When 4H-SiC (P63mc) with a substitutional N concentration of 3.0×10²¹/cm³ (6.25% of Si lattice sites) (neutral dopants periodically arranged on quasi-cubic sites (4 C neighbors, Cs symmetry), undoped lattice constants from r2SCAN, SOC omitted) is calculated with TASK on r2SCAN geometries (remark: not checked against measurements; another form is close in energy, and other methods may prefer it; the valence band edge is ill-defined), the shift due to doping of the lowest-energy minority-spin level arising from the splitting of the valence band maximum (VBM) is -0.343 eV, the spectral weight of the lowest VBM-derived level (minority spin) is 14 %, the doping-induced energy shift of the second-lowest VBM sublevel, minority spin is -0.147 eV, the minority-spin spectral weight of the second-lowest VBM sublevel is 9 %, the shift on doping of the third-lowest level into which the valence band edge splits (minority spin) is 0.026 eV and the spectral weight of the third-lowest level into which the valence band edge splits (minority spin) is 46 %. We ran LAK on r2SCAN geometries on N-substituted Si (Fd-3m, dopant site fraction 3.12%, dopant density 1.5×10²¹ cm⁻³) (non-SOC calculation, ordered array of charge-neutral dopants, undoped r2SCAN cell parameters, dopant point group 3m) (remark: not checked against measurements; another form is close in energy, and other methods may prefer it) and found that its change in energy with doping of the lowest level split from the top of the valence band, for majority spin is -0.127 eV, its majority-spin spectral weight of the lowest VBM sublevel is 56 %, its doping-induced valence-band-edge shift ΔEv for the second-lowest split component (majority spin) is 0.192 eV and its spectral weight of the next-to-lowest majority-spin level formed by the splitting of the top of the valence band is 25 %. We ran DFT-r2SCAN on InP:C (F-43m, N_C = 7.3×10²⁰ cm⁻³, 3.7% of In sites) (periodic array of neutral dopants, at the undoped r2SCAN+rVV10 lattice, site symmetry 3m, no spin-orbit coupling) (remark: not checked against measurements; another form is close in energy, and other methods may prefer it) and found that its change in energy with doping of the lowest level split from the top of the valence band, for majority spin is -0.266 eV, its majority-spin spectral weight of the lowest VBM sublevel is 9 %, its doping-induced valence-band-edge shift ΔEv for the second-lowest split component (majority spin) is -0.024 eV, its spectral weight of the next-to-lowest majority-spin level formed by the splitting of the top of the valence band is 60 %, its shift on doping of the third-lowest level into which the valence band edge splits (majority spin) is 0.394 eV and its spectral weight of the third-lowest level into which the valence band edge splits (majority spin) is 17 %. We ran HSE06 on r2SCAN geometries on Ga-substituted 3C-SiC (F-43m) at a doping level of 3.0×10²¹ atoms/cm³ (6.25% of Si lattice positions) (neutral dopants in a periodic supercell, undoped r2SCAN lattice parameters, without SOC) (remark: not checked against measurements) and found that its ΔE on doping of the lowest split VBM level is -0.757 eV, its VBM spectral weight (lowest split component) is 11 %, its shift caused by doping in the second lowest of the levels split from the top of the valence band is 0.294 eV and its weight of the second-lowest split VBM level in the spectral function is 86 %. We ran LAK on r2SCAN geometries on InP:Si (F-43m, N_Si = 7.3×10²⁰ cm⁻³, 3.7% of P sites) (periodic dopant array, charge state q = 0, cell fixed to the undoped r2SCAN+rVV10 lattice, no SOC) (remark: not checked against measurements) and found that its ΔE on doping of the lowest split VBM level is -0.345 eV, its VBM spectral weight (lowest split component) is 21 %, its shift caused by doping in the second lowest of the levels split from the top of the valence band is 0.211 eV and its weight of the second-lowest split VBM level in the spectral function is 78 %. When Sb-substituted 3C-SiC (F-43m) at a doping level of 1.5×10²¹ atoms/cm³ (3.12% of C lattice positions) (neutral dopants in a periodic supercell, undoped r2SCAN lattice parameters, without SOC) is calculated with TASK on r2SCAN geometries (remark: not checked against measurements), the ΔE on doping of the lowest split VBM level is -0.492 eV, the VBM spectral weight (lowest split component) is 43 %, the shift caused by doping in the second lowest of the levels split from the top of the valence band is 0.441 eV and the weight of the second-lowest split VBM level in the spectral function is 53 %. We ran DFT-r2SCAN on 3C-SiC (F-43m) at a substitutional In doping level of 4.5×10²⁰/cm³ (0.926% of Si sites) (neutral dopants in a periodic supercell, undoped r2SCAN lattice parameters, without SOC) (remark: not checked against measurements; its carriers are neither clearly free nor bound; the valence band edge is ill-defined) and found that its shift due to doping of the lowest-energy minority-spin level arising from the splitting of the valence band maximum (VBM) is -0.136 eV, its spectral weight of the lowest VBM-derived level (minority spin) is 40 %, its doping-induced energy shift of the second-lowest VBM sublevel, minority spin is 0.125 eV and its minority-spin spectral weight of the second-lowest VBM sublevel is 57 %. We ran HSE06 on r2SCAN geometries on In2O3 (Ia-3) at a substitutional Hf doping level of 1.9×10²¹/cm³ (6.25% of In positions) (neutral dopant in a periodic supercell, site coordinated by 6 O, undoped r2SCAN lattice parameters, site symmetry 2, without SOC) (remark: not checked against measurements; another form is close in energy, and other methods may prefer it) and found that its ΔE on doping of the lowest split VBM level is -0.152 eV, its VBM spectral weight (lowest split component) is 32 %, its shift caused by doping in the second lowest of the levels split from the top of the valence band is -0.064 eV and its weight of the second-lowest split VBM level in the spectral function is 57 %. When Tl-substituted Si (Fd-3m, dopant site fraction 3.12%, dopant density 1.5×10²¹ cm⁻³) (neutral dopants in a periodic supercell, undoped r2SCAN lattice parameters, without SOC) is calculated with HSE06 on r2SCAN geometries (remark: not checked against measurements), the ΔE on doping of the lowest split VBM level is -0.824 eV, the VBM spectral weight (lowest split component) is 19 %, the shift caused by doping in the second lowest of the levels split from the top of the valence band is 0.380 eV and the weight of the second-lowest split VBM level in the spectral function is 77 %. We ran TASK on r2SCAN geometries on ZnO (P63mc) at a doping level of 2.6×10²¹ cm⁻³ (6.25% substitution of O by S) (neutral dopants in a periodic supercell, undoped r2SCAN lattice parameters, without SOC) (remark: not checked against measurements) and found that its ΔE on doping of the lowest split VBM level is -0.156 eV, its VBM spectral weight (lowest split component) is 32 %, its shift caused by doping in the second lowest of the levels split from the top of the valence band is 0.311 eV and its weight of the second-lowest split VBM level in the spectral function is 57 %. We ran DFT-r2SCAN on 4H-SiC (P63mc) with Ga on 6.25% of the C sites (3.0×10²¹ cm⁻³) (periodic array of neutral dopants, site beside 4 Si (hexagonal), at the undoped r2SCAN lattice, site symmetry 3m, no spin-orbit coupling) (remark: not checked against measurements; another form is close in energy, and other methods may prefer it; the valence band edge is ill-defined) and found that its change in energy with doping of the lowest level split from the top of the valence band, for majority spin is -0.275 eV, its majority-spin spectral weight of the lowest VBM sublevel is 69 %, its doping-induced valence-band-edge shift ΔEv for the second-lowest split component (majority spin) is 2.342 eV and its spectral weight of the next-to-lowest majority-spin level formed by the splitting of the top of the valence band is 20 %. When Sb-substituted 3C-SiC (F-43m) at a doping level of 1.8×10²¹ atoms/cm³ (3.7% of C lattice positions) (neutral dopants in a periodic supercell, undoped r2SCAN lattice parameters, without SOC) is calculated with LAK on r2SCAN geometries (remark: not checked against measurements; the valence band edge is ill-defined), the ΔE on doping of the lowest split VBM level is -0.331 eV, the VBM spectral weight (lowest split component) is 60 %, the shift caused by doping in the second lowest of the levels split from the top of the valence band is 0.776 eV and the weight of the second-lowest split VBM level in the spectral function is 35 %.